{"formula": "Li7AlNb2O10 (01-1) surface", "sg": "P-1", "xc": "DFT (r2SCAN)", "surface energy [J/m²]": 0.84}
{"formula": "Ba4HfO6 (10-10) surface", "sg": "R-3c", "xc": "DFT (r2SCAN)", "surface energy [J/m²]": 0.78}
{"formula": "Ti2Ge3As (010) surface", "sg": "Cmcm", "xc": "DFT (r2SCAN)", "surface energy [J/m²]": 0.91}
{"formula": "YZrRe2Os2", "sg": "P3m1", "case": "(10-11) surface", "xc": "DFT (r2SCAN)", "surface energy [J/m²]": 2.51}
{"formula": "Ta2WO3 (100) surface", "sg": "P4/mmm", "xc": "DFT (r2SCAN)", "surface energy [J/m²]": 1.74}
{"formula": "CuBeGaSe3", "sg": "Cc", "case": "(13-3) surface", "xc": "r2SCAN+rVV10", "surface energy [J/m²]": 0.59}
{"formula": "Ti4Mo3Co", "sg": "R-3m", "case": "(10-11) surface", "xc": "DFT (r2SCAN)", "surface energy [J/m²]": 2.47}
{"formula": "ThRu2P2 (20-21) surface", "sg": "P3_221", "xc": "DFT (r2SCAN)", "surface energy [J/m²]": 1.61}
{"formula": "Zn7GeF16 (10-1) surface", "sg": "Pm", "xc": "r2SCAN+rVV10", "surface energy [J/m²]": 0.65}
{"formula": "NaGaSe2 (101) surface", "sg": "I-42d", "xc": "r2SCAN+rVV10", "surface energy [J/m²]": 0.48}
{"formula": "AgBi5Ta4O18", "sg": "Pmc21", "case": "(211) surface", "xc": "DFT (r2SCAN)", "surface energy [J/m²]": 1.02}
{"formula": "Cs2TiTe3", "sg": "Cmcm", "case": "(110) surface", "xc": "r2SCAN+rVV10", "remark": "perhaps lowered by a distortion", "surface energy [J/m²]": 0.27}
{"formula": "cubic SnWO4 (201) surface", "xc": "DFT (r2SCAN)", "surface energy [J/m²]": 0.26}
{"formula": "LiRhPd3Zn3 (11-23) surface", "sg": "R-3m", "xc": "DFT (r2SCAN)", "surface energy [J/m²]": 1.68}
{"formula": "AgCuI2 (110) surface", "sg": "I-42d", "xc": "DFT (r2SCAN)", "surface energy [J/m²]": 0.11}
{"formula": "NiIrP6 (301) surface", "sg": "Pn-3", "xc": "DFT (r2SCAN)", "surface energy [J/m²]": 1.25}
{"formula": "Mg6IrV11O36 (20-1) surface", "sg": "Cm", "xc": "DFT (r2SCAN)", "surface energy [J/m²]": 0.76}
{"formula": "Ba2Sr3NiCu4", "sg": "Cmcm", "case": "(010) surface", "xc": "DFT (r2SCAN)", "surface energy [J/m²]": 0.29}
{"formula": "Li3Al5Te8", "sg": "P1", "case": "(001) surface", "xc": "r2SCAN+rVV10", "remark": "may be polar", "surface energy [J/m²]": 0.42}
{"formula": "LaAgTa2O7 (001) surface", "sg": "P4_122", "xc": "DFT (r2SCAN)", "surface energy [J/m²]": 1.34}
{"formula": "Cu2Sc2O5 (201) surface", "sg": "Pna2_1", "xc": "r2SCAN+U", "remark": "may be polar", "surface energy [J/m²]": 1.36}
{"formula": "CaRhAl", "sg": "Pnma", "case": "(201) surface", "xc": "DFT (r2SCAN)", "surface energy [J/m²]": 1.11}
{"formula": "Gd4Si2O7S3 (001) surface", "sg": "I4_1/amd", "xc": "DFT (r2SCAN)", "surface energy [J/m²]": 0.80}
{"formula": "Pt2RhSi (010) surface", "sg": "Cmcm", "xc": "DFT (r2SCAN)", "surface energy [J/m²]": 1.69}
{"formula": "La7YO12 (110) surface", "sg": "C2/c", "xc": "DFT (r2SCAN)", "surface energy [J/m²]": 0.92}
{"formula": "ScRhTe (11-21) surface", "sg": "P6_3mc", "xc": "DFT (r2SCAN)", "remark": "may be polar", "surface energy [J/m²]": 1.11}
{"formula": "PdXe35 (10-12) surface", "sg": "P-6m2", "xc": "r2SCAN+rVV10", "remark": "perhaps lowered by a distortion", "surface energy [J/m²]": 0.05}
{"formula": "Rb2VSe3", "sg": "C2/m", "case": "(11-1) surface", "xc": "DFT (r2SCAN)", "surface energy [J/m²]": 0.15}
{"formula": "Cr7Nb5O24 (100) surface", "sg": "Cmm2", "xc": "DFT (r2SCAN)", "surface energy [J/m²]": 0.92}
{"formula": "Zr3Pt2N2 (0001) surface", "sg": "P6_3/mmc", "xc": "DFT (r2SCAN)", "surface energy [J/m²]": 0.98}
{"formula": "Ca3Cu4Zn4 (321) surface", "sg": "I-43m", "xc": "DFT (r2SCAN)", "surface energy [J/m²]": 1.06}
{"formula": "Cs2Ba", "sg": "P63/mmc", "case": "(10-16) surface", "xc": "r2SCAN+rVV10", "surface energy [J/m²]": 0.18}